Computed values

Calculations on Rb2AuCuSe2 in C2/m (+2% uniaxial strain along [001]) with r2SCAN+D3(BJ)-ATM+SOC yield an E(ε) − E(0) of 1.682 meV atom⁻¹ and a σ (uniaxial, tension positive) of 0.783 GPa.
With GGA-PBEsol, we obtain for TaV4 in I4/m an elastic tensor component C33 of 287.7 GPa, an elastic tensor component C44 of 23.90 GPa, a largest normal-mode wavenumber at the simulation cell's Brillouin-zone center of 224.6 cm⁻¹, a Voigt-Reuss-Hill Poisson ratio ν_VRH of 0.417, an isotropic aggregate VP of 5.147 km/s and a transverse sound velocity vt of the polycrystalline aggregate of 1.939 km/s.
Calculations on Cu2AlGaTe4 in I-4 with PET-OMat-S (machine-learned potential) yield a lowest q = 0 optical phonon frequency ν_opt (minus sign if imaginary) of 52.76 cm⁻¹.
Calculations on Cr2InB in P6_3/mmc with PBEsol+SOC yield a net magnetization of 0.22 μB per atom.
With GGA-PBEsol, we obtain for LuSc3Hf2C4 in C2 a DOS near EF (about ±0.4 eV) of 0.444 states/eV per atom, a G_VRH of 98.10 GPa, a polycrystalline Young's modulus (Hill) of 237.4 GPa, a largest normal-mode wavenumber at the simulation cell's Brillouin-zone center of 622.3 cm⁻¹, a Sc2HfC2–Lu2HfC2 mixing energy (Immm endmembers as reference) of 5.105 meV atom⁻¹ and a Voigt-Reuss-Hill Poisson ratio ν_VRH of 0.210.
With GGA-PBEsol, we obtain for Sc3AuGa2 in P4/mmm (remark: without LO-TO splitting) a highest optical phonon frequency at Γ of 237 cm⁻¹.
Calculations on PbSi5C6 in C222 with GGA-PBEsol yield a direction-averaged hole mass mh (harmonic mean) of 0.494 m_e, a G_VRH of 152.3 GPa, a polycrystalline Young's modulus (Hill) of 363.6 GPa, a Voigt-Reuss-Hill Poisson ratio ν_VRH of 0.194 and an isotropic aggregate VP of 8.857 km/s.
With optB88-vdW, we obtain for 3R-NbSe2 (ε = -1.5% along [11-20], all other strain components zero) a lowest q = 0 optical phonon frequency ν_opt (minus sign if imaginary) of 127.4 cm⁻¹.